zinc monoxide (ZnO), complex formed by Cu at the Zn position and S at the O position, charge 0, spin 1/2, about Cs symmetry, nucleus: O with 4 Zn at 1.96 to 1.98 Å, 5.33 Å from the atom with the most spin, mean of 2 alike; PBEsol on HSE06 geometries; isotropic ¹⁷O hyperfine coupling a: -5.24 MHz; axial ¹⁷O hyperfine coupling b (A∥ = a + 2b): -1.62 MHz; quadrupole coupling eQVzz/h of ¹⁷O: 0.62 MHz; net spin on the atom (in its Voronoi cell): 0.010 electrons
4H-carborundum, complex formed by Al at the Si position and the Si vacancy, hk configuration on Si sites, total magnetic moment 2 μ_B for q = -1 and 3 μ_B for q = -2; HISS (remark: the same atoms are lower as another defect; the spin is unsure; may be a broken-symmetry spin state; the pair isn't bound at some charges; such values missed their lab check); relaxation energy (charge -1, from the geometry of charge -2): 0.26 eV; Huang Rhys factor (charge -1, from the geometry of charge -2): 3.8; effective phonon energy (charge -1, along the -1/-2 configuration coordinate): 56 meV; relaxation energy (charge -2, from the geometry of charge -1): 0.26 eV; Huang Rhys factor (charge -2, from the geometry of charge -1): 3.8; effective phonon energy (charge -2, along the -1/-2 configuration coordinate): 56 meV
silicon (001) (clean, 2x1 reconstruction), band of the scissor of GeH2 bonded to C and Si (mixed with the rock of CH3 bonded to Ge; one mode per cell) at the reacting site after the step GeH3CH3(g) → GeH2CH3* + H* (at the two atoms of one dimer (bare Si and bare Si)), computational cell 2.4 nm² in area; rev-vdW-DF2 (remark: not checked against measurements; the product may have lower forms); infrared intensity (per cell, field normal to the surface): 0.1 km/mol
low quartz (silicon(IV) oxide), complex formed by Al at the Si position and an interstitial H atom, spin state with total moment 0 μB for defect charge 0 and 1 μB for defect charge -1; r²SCAN (remark: one charge is never the lowest (negative U); one vibration describes it poorly; such values missed their lab check); Huang Rhys factor (charge 0, from the geometry of charge -1): 51; effective phonon energy (charge 0, along the 0/-1 configuration coordinate): 103 meV; effective phonon energy (charge -1, along the 0/-1 configuration coordinate): 36 meV
hydroxylated m-HfO₂(001) slab with 7.6 bridge-bonded OH per nm² of surface, N atom (in C4H12HfN2; bonded to 2 C and Hf, and to Hf of the surface) of the adsorbed product of the step O-H* + O-Hf(NMe2)3* → (O)2Hf(NMe2)2* + HNMe2 (earlier: Hf(NMe2)4 binds at O-H and loses NMe2 as HNMe2), θ = 0.95 nm⁻²; r2SCAN ΔSCF on r2SCAN+rVV10 geometries (remark: its lab check passed, but had no case like this; the product may have lower forms); core-level N 1s binding energy (from the vacuum level of the adsorbate-free surface, calibrated to one measured line): 403.01 eV
sapphire (aluminum(III) oxide), Re at the Al position, charge state +2, total spin 1, approximate point group C1; DD-PBE0 on HSE06 geometries; net spin on all the Al atoms: 0.04 electrons; net spin on all the O atoms: 0.47 electrons; net spin on all the Re atoms: 1.48 electrons
cubic boron nitride, vanadium at the B position, charge +1, spin 1/2, about D2d symmetry, nucleus: B with 4 N at 1.53 to 1.57 Å, 2.63 Å from the atom with the most spin, mean of 8 alike; r2SCAN on HSE06 geometries; quadrupole coupling eQVzz/h of ¹¹B: -0.45 MHz; net spin on the atom (in its Voronoi cell): 0.009 electrons
beta-Ga2O3 in C2/m, Pd on Ga's site, charge 0, spin 1/2, on the Ga site with 6 O at a mean 2.00 Å, about C1 symmetry; r2SCAN on HSE06 geometries; net spin on all the Ga atoms: 0.01 electrons; net spin on all the O atoms: 0.37 electrons; net spin on all the Pd atoms: 0.62 electrons